DFT results

Within r²SCAN+rVV10 with HSE06 band edges, ordered W<sub>0.5</sub>Mo<sub>0.5</sub>Se<sub>2</sub> (Cmm2) (remark: only lower bounds) is found to have a p-type doping limit above the VBM of -1.44 eV and an n-type doping limit below the CBM of -0.80 eV.
Ir<sub>2</sub>CaP<sub>2</sub> (P3<sub>2</sub>21) was studied in r²SCAN with HSE06 band edges, where its p-type doping limit above the VBM equals -1.17 eV and its n-type doping limit below the CBM equals -0.45 eV.
DyTb<sub>2</sub>Cs<sub>3</sub>S<sub>6</sub> (C2/m) was studied in r²SCAN+rVV10 with HSE06 band edges, where its p-type doping limit above the VBM equals -0.23 eV and its n-type doping limit below the CBM equals -1.02 eV.
Within r²SCAN with HSE06 band edges, Hf<sub>3</sub>N<sub>4</sub> (C2/m) is found to have a p-type doping limit above the VBM of 1.40 eV and an n-type doping limit below the CBM of -1.07 eV.
Within r²SCAN with HSE06 band edges, cubic Zr<sub>3</sub>N<sub>4</sub> is found to have a p-type doping limit above the VBM of 0.12 eV and an n-type doping limit below the CBM of -0.08 eV.
Al<sub>2</sub>CuAgO<sub>4</sub> (P-6m2) was studied in r²SCAN with HSE06 band edges (remark: only lower bounds), where its p-type doping limit above the VBM equals -1.54 eV and its n-type doping limit below the CBM equals 1.05 eV.
CaHAsO4·H2O (Pbcn) was studied in r²SCAN+rVV10 with HSE06 band edges (remark: only lower bounds), where its p-type doping limit above the VBM equals 2.18 eV.
Within r²SCAN+rVV10 with HSE06 band edges, ordered CdTe<sub>0.75</sub>S<sub>0.25</sub> (Pmn2<sub>1</sub>) is found to have a p-type doping limit above the VBM of -0.21 eV and an n-type doping limit below the CBM of -0.41 eV.
β-RuP<sub>4</sub> (P-1) was studied in r²SCAN with HSE06 band edges, where its p-type doping limit above the VBM equals -0.34 eV and its n-type doping limit below the CBM equals -0.49 eV.
Within r²SCAN+rVV10 with HSE06 band edges, CdMg<sub>2</sub>Se<sub>3</sub> (Cc) is found to have a p-type doping limit above the VBM of 0.23 eV and an n-type doping limit below the CBM of -0.32 eV.
Within r²SCAN with HSE06 band edges, Al<sub>4</sub>Sc<sub>2</sub>Ba<sub>6</sub>O<sub>15</sub> (P2/c) is found to have a p-type doping limit above the VBM of 1.12 eV and an n-type doping limit below the CBM of 0.45 eV.
Within r²SCAN with HSE06 band edges, AlBa<sub>3</sub>F<sub>9</sub> (Pnma) (remark: only lower bounds) is found to have a p-type doping limit above the VBM of 0.38 eV.
Within r²SCAN+rVV10 with HSE06 band edges, Y<sub>2</sub>BaTe<sub>4</sub> (Pnma) is found to have a p-type doping limit above the VBM of -0.60 eV and an n-type doping limit below the CBM of -0.86 eV.
SnPt<sub>2</sub>S<sub>6</sub> (C2/m) was studied in r²SCAN+rVV10 with HSE06 band edges, where its p-type doping limit above the VBM equals -0.21 eV and its n-type doping limit below the CBM equals -0.65 eV.
Within r²SCAN+rVV10 with HSE06 band edges, ordered MgSnAs<sub>1.5</sub>P<sub>0.5</sub> (C2) is found to have a p-type doping limit above the VBM of 0.48 eV and an n-type doping limit below the CBM of -0.08 eV.
Within r²SCAN with HSE06 band edges, Ag<sub>5</sub>PO<sub>4</sub>Se (P4/nmm) is found to have a p-type doping limit above the VBM of 0.18 eV and an n-type doping limit below the CBM of -0.18 eV.